HSE06 gives a (110)-cut slab of Hf4C3N (film thickness ~11 Å, {100}-oriented with respect to the parent cubic axes, Si in place of the outermost C) a work function of 4.43 eV.
PBEsol gives a neutral Zr interstitial in Sc3Zr3MnAs2 (space group P31m) (27-atom cell) a largest shift of a host atom of 1.435 Å.
PBEsol predicts that a Zr atom occupying a vanadium lattice site (Zr_{V}) in Rb2VMnF6 (space group Fm-3m, cubic) (on 1 of 4 sublattice sites) (remark: doubtful: the moment doesn't fit the electron count, so bands are partly filled on this k-mesh) has a net spin moment of the cell of 9.25 μB and a largest spin moment on one atom of 4.345 μB.
LDA gives Ca2LaYGa4SiGe3 (space group Cm) a density of states within about 0.4 eV of the Fermi level of 0.354 states/eV per atom.
SCAN+rVV10 gives a Cd atom occupying a Ga lattice site (Cd_{Ga}) (site 3 of 3) in ordered Ga0.75Al0.25As (space group P2_1, monoclinic) (on 1 of 12 sublattice sites) a calculated gap between filled and empty levels of 0.000 eV.
r²SCAN predicts that a ScNi4As2(001) slab (space group P4_2/mnm, tetragonal) (film thickness 7.4 Å) has a calculated band gap of 0.00 eV.
rVV10 gives a Re atom occupying a W lattice site (Re_{W}) (next to 1 S and 5 Se) in TaW3S3Se5 (space group P1, triclinic) (on 1 of 6 sublattice sites) a density of states within about 0.4 eV of the Fermi level of 0.318 states/eV per atom.
r²SCAN gives a Pt8In(001) slab (space group I4/mmm, tetragonal) (film thickness 5.9 Å) a surface energy of 1.92 J/m2.